First-principles data

In5GaP4Sb2 in Pmm2, no. 25, (010)-plane biaxial strain: +0.8% by M06-HF => computed band gap 4.95 eV
C12H10Cl2ZnN2O4 in P-1, no. 2 by DFT (LDA) (remark: doubtful: it includes the strain energy of another functional's geometry) => energy of formation -0.47 eV/atom
ordered In0.25Al0.75P0.75Sb0.25 in Pmm2, no. 25 by HSE06@PBE => computed band gap 1.53 eV
Hf3AgCu2Zn3 in P-62m, no. 189 by optB88-vdW => density of states within about 0.2 eV of the Fermi level 0.652 states/eV per atom
Ti5Al3 in I4/mcm by DFT-r2SCAN => computed band gap 0.00 eV
C6H12Se2 in P-1 by RS-DDH+SOC => computed band gap 4.11 eV
Mg2Lu3In in Cmmm by MACE-MPA-0 (machine-learned potential) => lowest optical phonon at the zone centre (negative if imaginary) 31.67 cm⁻¹
MoRu in Pm-3m, no. 221 by HISS (remark: doubtful: the cell is unstable against strain in DFT) => elastic constant C11 217.0 GPa, elastic constant C12 316.9 GPa, elastic constant C44 113.1 GPa
La8Pd2Se2S3O in C2/m, no. 12, 1.5 GPa by DFT-PBEsol => computed band gap 0.00 eV
AgSc2CSn in P4/mmm by MACE-MPA-0 (machine-learned potential) => lowest optical phonon at the zone centre (negative if imaginary) 67.91 cm⁻¹
ordered Ba0.5Sr0.5RuO3 in Imm2, no. 44, -0.75% uniaxial deformation along [001] by DFT-PBEsol => net moment 0.33 μB/atom
K2MnGeF6 in R-3, no. 148, (0001)-plane biaxial strain: +2% by DFT-r2SCAN => largest spin moment on one atom 4.589 μB, energy relative to the unstrained cell 3.307 meV/atom, mean in-plane stress, positive in tension 1.961 GPa
alpha-tetrathiafulvalene (C6H4S4) in P2_1/c, no. 14, 2 GPa by PBEsol+D3(BJ) => computed band gap 1.03 eV
MgHg2ZnTe4 in P-4m2 by PET-MAD-S 1.6+D3(BJ) (machine-learned potential) => shear modulus (Hill average) 14.86 GPa, Young's modulus (Hill average) 39.95 GPa, elastic constant C11 66.34 GPa, elastic constant C12 23.87 GPa, elastic constant C13 37.10 GPa, elastic constant C33 55.84 GPa
LiLuCl4 in I41/a, +2.4% biaxial strain in the (100) plane by MACE-MPA-0 (machine-learned potential) => energy relative to the unstrained cell 5.301 meV/atom, mean in-plane stress, positive in tension 1.536 GPa
Nb3Mo2Cu in P4/mmm, no. 123 by PET-OMat-S (machine-learned potential) => bulk modulus 189 GPa
Ca5CrSe6 in C2/m, no. 12 by DFT-HSE06 => computed band gap 1.89 eV
Al2Ti2O7 in C2/c, no. 15, 12 GPa by DFT-HSE06 => computed band gap 4.61 eV
nickel diselenide in C2/m, no. 12, (001)-plane biaxial strain: +2.4% by DFT-r2SCAN => computed band gap 0.00 eV
WCo3Al2 in P4/mmm by DFT-HSE06 (remark: doubtful: it includes the strain energy of another functional's geometry) => energy of formation -0.16 eV/atom
V2MoO8 in Cmm2, +1.5% uniaxial strain along [100] by DFT-HSE06 => computed band gap 2.00 eV
ordered Cd0.6Mg0.4Se0.8Te0.2 in Imm2, no. 44 by DFT (LDA) => volume 27.6 Å³/atom
Ti2FeCo in P4/mmm, no. 123 by BLYP+SOC => density of states within about 0.2 eV of the Fermi level 0.843 states/eV per atom, largest spin moment on one atom 0.625 μB, largest orbital moment on one atom, in size 0.024 μB
HfTa2VS8 in P2/m, no. 10 by r²SCAN+rVV10 (remark: doubtful: it includes the strain energy of another functional's geometry) => energy of formation -1.38 eV/atom